Q: What does rev-vdW-DF2 give for the COOH* → CO* + OH* step on the ScSi(010) slab with Sc and Si in its terminating layer (bulk axis order c < a < b) (remark: the saddle is mainly another motion than the bond's breaking)?
A: The length of the breaking C-O bond in the transition state is 1.45 Å, the magnitude of the TS imaginary frequency with the slab atoms held fixed is 127 cm⁻¹, the Q_ads^TS (Bader, net) is -0.79 e and the zero-point vibrational energy correction to the forward reaction barrier is -0.04 eV.

Task: estimate the r2SCAN+rVV10 result for Cl-substituted m-HfO₂(1̄11), initially bare, with 5.3 O per nm² removed and 2 Cl added for each (1.31 nm² cell) (remark: a rebuilt layer, which a real surface needn't reach).
Answer: highest occupied state of the slab relative to the vacuum level -8.26 eV and slab EC relative to the vacuum level -4.70 eV

Q: What does r2SCAN+rVV10 give for a shorted capacitor of polar (Pca21) Hf0.5Zr0.5O2 (001) between RuAl(110) electrodes (8 cation planes thick, ordered alloy, CsCl-type RuAl strained to fit the film, abrupt single-domain model, polarization counted from cubic fluorite, polarized from bottom to top, with one O moved from the film's outermost layer into the electrode at the bottom interface, one per 79 Å², neutral cell, planes counted from the interface that the polarization points away from) (remark: not checked against measurements)?
A: The band shift due to the defect at cation plane 1, relative to EF is -0.03 eV, the band shift due to the defect at cation plane 2, relative to EF is -0.10 eV, the band shift due to the defect at cation plane 3, relative to EF is -0.09 eV, the band shift due to the defect at cation plane 4, relative to EF is -0.07 eV, the band shift due to the defect at cation plane 5, relative to EF is -0.06 eV and the band shift due to the defect at cation plane 6, relative to EF is -0.04 eV.

Task: estimate the DD-r2SCAN result for interstitial Au in alpha-alumina (space group R3̄c) (net spin 0 μB at charge +1 and 1 μB at charge 0, in a metastable form at charge +1) (remark: one charge is never the lowest (negative U); such values missed their lab check).
Answer: vertical optical emission energy, conduction band to defect, charge +1 before capture 1.80 eV, vertical photoionisation energy for electron release from charge state 0 4.86 eV, vertical emission energy for recombination of a valence band hole with the defect in charge state 0 5.29 eV and vertical photoionization energy for hole emission from charge state +1 8.35 eV

Q: What does PBEsol + Landauer transport give for the Ir/S/Ir sandwich with fcc (111) leads and an S coverage of 6.9 atoms/nm² (listed from the bottom up, close-packed rows parallel, the two leads twinned) (remark: the same calculation in r2SCAN missed its lab check on sharp joins of pure metals; an idealized interface)?
A: The Sharvin-corrected specific resistance is 0.643 fΩ m², the mean electron reflectivity is 54.9 % and the Landauer conductance per unit cross-sectional area is 0.8540 ×10¹⁵ S/m².

Task: estimate the RPBE-D3//r2SCAN+rVV10 result for dicobalt hexacarbonyl tert-butylacetylene adsorbed on bare bixbyite Y2O3(111) (coverage 0.52 per nm², intact) (remark: not checked against measurements).
Answer: E_ads (negative for stable adsorption) -1.97 eV

Q: What does CCSD(T)//ωB97X-D3(BJ) give for the gas-phase DEA reaction e⁻ + BeO → Be + O⁻ (remark: not checked against measurements)?
A: The Eth (thermochemical, 0 K) is 3.04 eV.

Q: What does r2SCAN+rVV10 give for W-doped t-HfO₂ (P42/nmc) with 12.5% of cation sites substituted and 6.25% of cation sites vacant for charge compensation (stress-free, one quasi-random Hf26W4O64 cell) (remark: this method missed its lab check; the tetragonal cell is distorted, and is tetragonal only on average)?
A: The mean static dielectric constant at fixed strain is 27.2, the smallest eigenvalue of the static εr tensor at zero strain change is 23.6, the intermediate principal value of the clamped static dielectric tensor is 28.2 and the highest principal static k value at fixed strain is 29.9.

Task: estimate the B2GP-PLYP-D3(BJ)//ωB97X-D3(BJ) result for the ionizing electron–Co(OAc) collision yielding neutral Co, a rearranged OAc cation and 2 free electrons in the gas phase (remark: not checked against measurements; spin-contaminated; an electronic state is unsure).
Answer: Eth (thermochemical, 0 K) 10.92 eV

Q: What does PBEsol on r2SCAN+rVV10 geometries give for Hf-alloyed SrTiO₃ perovskite with 1 Hf on the Ti sublattice per 4 formula units ((001) film clamped to the lattice of SrVO3, space group P4, pseudocubic axes a ≤ b) (remark: not checked against measurements; for one orientation of the dopants)?
A: The mean Z*aa(Sr) is 2.47 e, the bb component of the Born effective charge tensor averaged over Sr sites is 2.47 e, the mean Born effective charge Z*cc of Sr is 2.68 e, the mean Z*aa(Hf) is 6.40 e, the bb component of the Born effective charge tensor averaged over Hf sites is 6.40 e and the mean Born effective charge Z*cc of Hf is 6.10 e.

Q: What does r2SCAN+rVV10 give for a free-standing wurtzite (P6_3mc) AlN(0001) slab with 6 cation layers (2×2 cell, with 1 × (N³⁻ added on the positive face and N³⁻ taken off on the negative face) per 33 Å² cell) (remark: not checked against measurements)?
A: The Δd_1,2/d_bulk (cation layers counted from the positive-polarization face) is -0.2 %, the Δd_2,3/d_bulk (cation layers counted from the positive-polarization face) is 0.0 %, the Δd_3,4/d_bulk (cation layers counted from the positive-polarization face) is -0.1 %, the Δd_4,5/d_bulk (cation layers counted from the positive-polarization face) is 0.0 % and the Δd_5,6/d_bulk (cation layers counted from the positive-polarization face) is -1.1 %.

Q: What does r2SCAN meta-GGA give for an O atom (bonded to 2 In and 2 Zn; 3.13 Å from the defect) at an O vacancy holding one H (charge -1; as H on metal; the missing O was bonded to 3 In and 1 Zn; nearest metals Zn at 1.7 Å, In at 2.0 Å, In at 2.3 Å, In at 2.3 Å and Zn at 3.0 Å) in amorphous InGaZnO4 (remark: such values missed their lab check; a learned potential made the glass; it may ionize in a larger cell; metals trap two of the electrons, and in HSE06 such forms are almost never as stable as charge +1)?
A: The oxygen-17 quadrupolar coupling C_Q is -3.03 MHz and the EFG asymmetry parameter η is 0.47.

Task: estimate the DFT (PBEsol) result for the bcc Mo(110)/Mo(110) interface with 44.5 × 10¹⁴ O atoms/cm² between the two sides (listed from the bottom up, close-packed rows parallel) (remark: the same calculation in r2SCAN missed its lab check; an idealized interface; the parted faces rebuild; a lower structure may exist).
Answer: W_sep (weakest cleavage plane) 0.81 J m-2

Task: estimate the DFT (PBEsol) result for the band of the Si-N stretch of NH2 bonded to Si (mixed with the motion of the slab's own bonds; 7 modes per cell) on (101) surface of α-cristobalite SiO₂ with 4.9 NH₂ groups per nm² (1.6 nm² cell) (remark: such values missed their lab check in r2SCAN+rVV10; one of several forms of this termination).
Answer: intensity-weighted ⟨ν̃_harm⟩ 848 cm⁻¹

Task: estimate the HSE06 hybrid DFT result for a Si atom (bonded to 3 O at 1.64 to 1.65 Å and 1 Si at 2.41 Å; 1.4 Å from the defect's centre; 0.8 Å into the amorphous SiO2 from the interface) at an O vacancy (charge 0; 2.1 Å into the amorphous SiO2 from the interface) in a stack of amorphous SiO₂ with an orthorhombic Hf₀.₅Zr₀.₅O₂(100) overlayer (remark: one small model of the interface; the alloy is an ordered stand-in).
Answer: ground-state IAO charge of Si 1.28 e

Task: estimate the CCSD(T)//ωB97X-D3(BJ) result for the gas-phase dissociative ionization e⁻ + RuH(CO) → Ru(CO)⁺ + H + 2 e⁻ (remark: not checked against measurements).
Answer: Eth (thermochemical, 0 K) 10.41 eV

Task: estimate the rev-vdW-DF2//r2SCAN+rVV10 result for Zr(NMe2)4 adsorbed on bare monoclinic ZrO2(-111) (coverage 0.75 per nm², intact) (remark: not checked against measurements; at best metastable, as a reacted form is lower in r2SCAN+rVV10).
Answer: E_ads (negative for stable adsorption) -3.07 eV

Task: estimate the scalar-relativistic r2SCAN result for an isolated neutral Sc–Mo atom pair (lowest electronic state found, the interaction energy over the bare nuclei's repulsion) (remark: not checked against measurements).
Answer: screening function χ at an internuclear separation of 1.2 Å 0.00394, screening function χ at an internuclear separation of 1.3 Å 0.00253, screening function χ at an internuclear separation of 1.4 Å 0.00153, screening function χ at an internuclear separation of 1.5 Å 0.000850, screening function χ at an internuclear separation of 1.6 Å 0.000416 and screening function χ at an internuclear separation of 1.8 Å -6.6e-05

Q: What does r2SCAN-D4 on a saddle from the learned potential OrbMol-v2 give for the gas-phase oxidative addition Ru(C2H5)Cp(CO) + H2 → RuH2(C2H5)Cp(CO) (remark: not checked against measurements; DFT didn't confirm this saddle)?
A: The TS electronic energy relative to the isolated reactants (singlet surface, step 2 of 2) is -57.7 kJ/mol.

Task: estimate the r2SCAN+rVV10 result for the reaction C2H3O2* → CH3* + CO2 at a full inhibitor layer of acetic acid (bound by AcOH → C2H3O2* + ½ H2; 6.7 per nm²) on clean Cu(111) surface (1.48 nm² cell) (remark: a surface atom is also pulled from its site).
Answer: C-C distance at the transition state, for a bond that the reaction breaks 2.11 Å, O-Cu interatomic distance at the TS geometry (shorter of two bonds broken in the reaction) 2.01 Å, oxygen–copper distance in the transition state for the longer of the two such bonds broken in the reaction 2.03 Å and lower limit on the imaginary-mode wavenumber at the TS 243 cm⁻¹

Task: estimate the B2GP-PLYP-D3(BJ)//ωB97X-D3(BJ) result for the gas-phase dissociative electron attachment e⁻ + MoCp(allyl)(CO) → Mo(allyl)(CO) + Cp⁻ (remark: not checked against measurements; a ground state's spin is unsure; spin-contaminated).
Answer: Eth (thermochemical, 0 K) 2.99 eV

Q: What does ωB97M-V/SMD//B3LYP-D4 with no outer waters give for [InF₆]³⁻ in aqueous solution (octahedral, singlet)?
A: The Wiberg index W_In–F is 0.37.

Q: What does PBEsol + defect scattering theory give for interstitial H in ruthenium aluminide (RuAl) (space group Pm3̄m) (remark: not checked against measurements)?
A: The dilute-limit defect resistivity per at.% is 0.612 μΩ cm per at.%.

Q: What does r2SCAN meta-GGA give for GaN (space group P63mc) doped with 1.2×10²¹ cm⁻³ Zn (2.78% of the Ga sublattice) (periodic array of neutral dopants, at the undoped r2SCAN lattice) (remark: the same calculation in HSE06 missed its lab check)?
A: The change in conductivity effective mass on including SOC (pristine host, rigid-band model, same hole density) is 0.0 %.

Q: What does r2SCAN meta-GGA give for oxygen vacancy near the Al₂O₃/Al₀.₂₅Ga₀.₇₅N(0001) interface (1.1 Å into the amorphous Al2O3 from interface 2, the N face, (000-1), of Al0.25Ga0.75N against Al2O3, at a site bonded to 3 Al) (remark: one site in one model; a nearby site is lower; a lower state of another sort isn't counted; the defect moves or rebonds away from this site; a lower structure may be missing; the same calculation in HSE06 missed its lab check)?
A: The ε(+2/0) − E_VBM, Al₀.₂₅Ga₀.₇₅N is 1.08 eV.

Q: What does DFT-LDA give for polar orthorhombic (Pca21) Hf0.5Zr0.5O2 with La on 6.25% of the cation sites, Al on 6.25% of the cation sites and compensating vacancies on 3.12% of the O sites (stress-free, one quasi-random Hf14Zr14La2Al2O62 cell, single domain, axis 1 the long one and 3 along the polarization as counted from fluorite) (remark: not checked against measurements; the polar phase is strongly distorted)?
A: The piezoelectric coefficient d33 is -6.8 pm/V, the piezoelectric coefficient d31 is 34.3 pm/V, the piezoelectric coefficient d32 is -24.4 pm/V, the piezoelectric coefficient d15 is 3.1 pm/V, the piezoelectric coefficient d24 is 22.0 pm/V and the d33,f of a substrate-clamped film along the c axis is -4.94 pm/V.

Task: estimate the rev-vdW-DF2//r2SCAN+rVV10 result for the reaction nPrCOOH → C4H7O2* + H* (by O-H scission, with the H going to the surface's N; nPrCOOH = butanoic acid) on bare TiN(100) (1.16 nm² cell) (remark: r2SCAN+rVV10 missed its lab check on barriers; the saddle may be that of another motion).
Answer: Ea from the adsorbed state 0.02 eV, apparent barrier (transition state vs. separated reactants) -1.11 eV and maximum barrier from a local minimum on the reaction path 0.52 eV

Task: estimate the PBE0-D3(BJ) result for the gas-phase reaction Al(CH3CH(CH2)CH3)2(N(CH3)2) → Al(CH3CH(CH2)CH2)(CH3CH(CH2)CH3) + HN(CH3)2 (remark: not checked against measurements).
Answer: reaction enthalpy at 298 K 186.6 kJ/mol and molar reaction entropy at 298 K, 1 bar 167 J/(mol K)

Task: estimate the rev-vdW-DF2 result for the reaction Ru(cymene)(tmm)* → Ru(cyclo[C(C(CH3)2)CHCHC(CH3)CHCH])(tmm)* + H* on Ru(0001) (cymene: p-cymene, tmm: trimethylenemethane) (remark: this method missed its lab check).
Answer: energy barrier for the surface reaction from the adsorbed initial state 0.20 eV and saddle-point energy with respect to the gaseous reactant -1.60 eV

Task: estimate the RPBE//r2SCAN+rVV10 result for the etch step (*Si)SiF3 + HCl(g) → *SiH + SiClF3(g) (HCl breaking the last Si-Si back bond; once the site has reacted with 2 F2) on F/Si(100)-(2×1) with F-Si-Si-F dimers (1.18 nm² cell) (remark: not checked against measurements; may include the relief of strain in an etched pit).
Answer: E_rxn (non-interacting products minus non-interacting reactants) -1.65 eV, energy change on forming the adsorbed products from the separated reactants -1.40 eV and energy required to desorb the volatile reaction product -0.25 eV

Task: estimate the optB88-vdW//rev-vdW-DF2 result for the reaction CH₂CH* + O* → C₂H₂* + OH* on the W(110) surface (remark: not checked against measurements).
Answer: surface reaction energy ΔE, each adsorbate in its own cell 0.01 eV

Task: estimate the rev-vdW-DF2 result for SiClN(CH3)2 adsorbed on Si/Ti-terminated Ti5Si3(0001) (remark: the program warned about an electronic state; some starts fell apart, so it may be short-lived).
Answer: q_Bader(ads) -0.90 e, Δφ on adsorption at 1.44 nm² per adsorbate -0.23 eV and harmonic ν_max of the adsorbate 3044 cm⁻¹